Simulation summary

With r2SCAN, we obtain for trigonal Sr₂PtIn₆ (space group P3̄m1, no. 164) a volume of 26.1 Å³/atom.
With r2SCAN, we obtain for a (101̄0) slab of rhombohedral Au₅Sn (space group R32, no. 155) (d_slab = 7.4 Å) a work function of 4.82 eV.
With HSE06, we obtain for a neutral H interstitial in Sn2Te3 (space group R-3m) (35-atom cell, Sn-rich) (remark: doubtful: it includes the strain energy of another functional's geometry) a formation energy of 0.77 eV.
Calculations on a Sn_Ga center (site 3 of 7) in trigonal ordered In₀.₁₂₅Ga₀.₈₇₅Te₀.₃₇₅Se₀.₆₂₅ (space group P3m1, no. 156) (1 of 21 replaced) with r2SCAN+D3(BJ)-ATM (remark: doubtful: it includes the strain energy of another functional's geometry) yield a substitution energy of 1.52 eV.
With N12-SX, we obtain for RbNa2H3 (space group Immm) a calculated band gap of 4.06 eV.
With r2SCAN, we obtain for a Zn_Al center in rhombohedral LuAlB₂O₆ (space group R3̄, no. 148) (1 of 4 replaced) a lattice constant a of 4.694 Å, a lattice constant c of 15.17 Å, a mean distance from the doped site to its 6 nearest neighbours of 2.038 Å and a change in volume per atom of 1.818 %.
Calculations on a v_Zn× center in monoclinic La₂Zn₂Al₃ (space group P2₁/m, no. 11) (28-atom simulation cell) with PBEsol yield a density of states within about 0.4 eV of the Fermi level of 0.703 states/eV per atom.
With MACE-MPA-0+D3(BJ) (machine-learned potential), we obtain for a Cl_S center in tetragonal ordered Mg₀.₅Hg₀.₅S (space group I4̄2d, no. 122) (1 of 16 replaced) a substitution energy of -0.69 eV.
Calculations on monoclinic MgAg₈Sn₂ (space group C2/m, no. 12) with vdW-DF2 (remark: doubtful: it includes the strain energy of another functional's geometry) yield a formation energy of 0.12 eV/atom.
Calculations on a Hf_Gd center in cubic GdNiSb (space group F4̄3m, no. 216) (1 of 8 replaced) with HLE16 yield a calculated gap between filled and empty levels of 0.000 eV.
With HSE03, we obtain for a (001) slab of orthorhombic WPt₂ (space group Cmcm, no. 63) (d_slab = 9.0 Å) (remark: doubtful: it includes the strain energy of another functional's geometry) a surface energy of 2.17 J/m2.
Calculations on Zr3NbRu (space group R3m) with r2SCAN yield a density of states within about 0.4 eV of the Fermi level of 0.870 states/eV per atom and an energy of mixing from Zr4Ru and Nb4Ru in the R-3m structure of 7.055 meV/atom.
With PBEsol, we obtain for a P_N× center (site 2 of 2) in monoclinic In₃NPSb (space group Cm, no. 8) (36-atom simulation cell) a density of states within about 0.4 eV of the Fermi level of 0.140 states/eV per atom.
With vdW-DF3-opt2, we obtain for MgLa2InN (space group P4/mmm) a density of states within about 0.4 eV of the Fermi level of 0.463 states/eV per atom.
With MS0, we obtain for a Pt_Ca center in K2NiF4-type Ca₂SiO₄ (1 of 10 replaced) a net spin moment of the cell of 2 μB and a largest spin moment on one atom of 1.300 μB.
Calculations on LaPtGe3 (space group I4mm) with r2SCAN+SOC yield a volume of 20.3 Å³/atom.
With HSE06, we obtain for a Cd_Zn center (next to 3 S and 1 Se) in hexagonal Zn₃S₂Se (space group P6₃mc, no. 186) (1 of 24 replaced) a substitution energy of 0.39 eV.
With HSE06, we obtain for Ga substituting for Si (4-fold site) in Co3Si7 (space group Im-3m) (1 in 28) a calculated widest gap near the Fermi level of 0.326 eV and a calculated gap between filled and empty levels of 0.000 eV.
Calculations on tetragonal Cs₂NaLaBr₂Cl₄ (space group I4/mmm, no. 139) with SevenNet-l3i5+D3(BJ) (machine-learned potential) (remark: doubtful: the cell and its end members may not have kept one structure) yield an energy of mixing from Cs2NaLaCl6 and Cs2NaLaBr6 in the I4/mmm structure of 2.212 meV/atom.
Calculations on rhombohedral YInSe₃ (space group R3m, no. 160) with rVV10 yield a hole mass (harmonic mean over directions) of 0.470 m_e, a shear modulus (Hill average) of 17.22 GPa, a Young's modulus (Hill average) of 44.61 GPa, an elastic constant C11 of 73.00 GPa and an elastic constant C12 of 26.70 GPa.
With vdW-DF3-opt1, we obtain for a (101) slab of tetragonal Nb₅VW₄ (space group P4/mmm, no. 123) (d_slab = 9.4 Å) a density of states within about 0.2 eV of the Fermi level of 1.005 states/eV per atom.
With r2SCAN, we obtain for hexagonal Ag₃Sn (space group P6₃/mmc, no. 194) a density of states within about 0.2 eV of the Fermi level of 0.258 states/eV per atom.
Calculations on a Sr_Y center (site 2 of 3) in monoclinic Y₂O₃ (space group C2/m, no. 12) (1 of 12 replaced) with r2SCAN+rVV10 (remark: doubtful: it includes the strain energy of another functional's geometry) yield a substitution energy of 4.79 eV.
Calculations on monoclinic ZrNbSn₂Te₈ (space group Pm, no. 6) with BEEF-vdW (remark: doubtful: it includes the strain energy of another functional's geometry) yield a formation energy of -0.32 eV/atom.
With vdW-DF-cx, we obtain for RbKH2I4 (space group I422) a bulk modulus of 12 GPa.
Calculations on the (110) surface of MgRhNiIn (space group F-43m) (8.8 Å film) with HSE06 (remark: doubtful: it includes the strain energy of another functional's geometry) yield a surface energy of 1.35 J/m2.
With LDA, we obtain for a (010) slab of monoclinic Y₆CSe₃S₂ (space group C2/m, no. 12) (d_slab = 11.6 Å) (remark: doubtful: it includes the strain energy of another functional's geometry) a surface energy of 1.13 J/m2.
With PBEsol, we obtain for CdHg6SeTe6 (space group Imm2) a calculated band gap of 0.00 eV.
Experimentally, undoped Si3N4 (amorphous) has a band gap of 4.8 eV (photoelectron spectroscopy). With HSE06, we obtain for a Nb_Si center in beta-Si₃N₄ (with 16.7% niobium) a calculated widest gap near the Fermi level of 1.445 eV and a calculated gap between filled and empty levels of 0.000 eV.
With r2SCAN, we obtain for rhombohedral Cd₅Zn₂Se₇ (space group R3m, no. 160) a formation energy of -0.76 eV/atom.
Calculations on O substituting for B in W2B (space group I4/mcm) (12.5% O) with r2SCAN yield a lattice constant a of 5.529 Å, a lattice constant c of 4.833 Å, a mean distance from the doped site to its 10 nearest neighbours of 2.425 Å and a change in volume per atom of 0.386 %.
Calculations on a Fe_Al center in rhombohedral LaPtNiAl (space group R3m, no. 160) (1 of 8 replaced) with r2SCAN yield a lattice constant a of 4.262 Å, a lattice constant c of 15.11 Å, a mean distance from the doped site to its 6 nearest neighbours of 2.504 Å and a change in volume per atom of -0.259 %.